In$_6$TeSe$_2$S$_3$ [#156]; SCAN+rVV10 (remark: doubtful: the gap is so narrow that the bands may be inverted); reciprocal of the direction-averaged inverse hole effective mass: 0.294 m₀
6H-SiC [P63mc], +1.5% shear strain between [1-100] and [11-20]; HLE17; reciprocal of the direction-averaged inverse hole effective mass: 0.704 m₀; 50th-percentile optical transition energy: 8.155 eV [expt.: unstrained SiC (6H, P63mc): hole mass = 1 m_e]
Al$_7$As$_5$Sb$_2$ [#160]; DFT-r2SCAN; reciprocal of the direction-averaged inverse hole effective mass: 0.308 m₀
PbSrPBr [#160], +1.5% strain along [1$\bar{1}$00], no Poisson relaxation; r2SCAN+rVV10; reciprocal of the direction-averaged inverse hole effective mass: 0.835 m₀; E$_{strained}$ − E$_{unstrained}$: 1.284 meV/atom; uniaxial stress (tension positive): 0.957 GPa
MgPb2SeTe2 [Immm]; DFT-PBEsol; reciprocal of the direction-averaged inverse hole effective mass: 0.204 m₀
B$_2$PAs [#122], +1.6% strain along [001], no Poisson relaxation; GFN1-xTB (tight binding); reciprocal of the direction-averaged inverse hole effective mass: 0.219 m₀; E$_{strained}$ − E$_{unstrained}$: 2.899 meV/atom; uniaxial stress (tension positive): 4.598 GPa
K$_2$RuO$_2$F$_4$ [#12]; DFT-PBEsol (remark: doubtful); reciprocal of the direction-averaged inverse hole effective mass: 6.602 m₀
C$_3$H$_5$NSe$_2$ [#2]; rVV10; reciprocal of the direction-averaged inverse hole effective mass: 1.548 m₀; G$_H$: 5.54 GPa; Hill Young's modulus E$_H$: 14.06 GPa; ν (Hill average): 0.270
rock salt SrO; TASK; reciprocal of the direction-averaged inverse hole effective mass: 0.921 m₀
CsAs$_4$N$_3$O$_6$ [#191]; DFT-r2SCAN; reciprocal of the direction-averaged inverse hole effective mass: 2.351 m₀
InSb3STe5 [Cm]; DFT-r2SCAN (remark: doubtful); reciprocal of the direction-averaged inverse hole effective mass: 0.254 m₀
Mg$_5$Zn$_2$Se$_3$Te$_4$ [#160]; DFT-PBEsol; reciprocal of the direction-averaged inverse hole effective mass: 0.382 m₀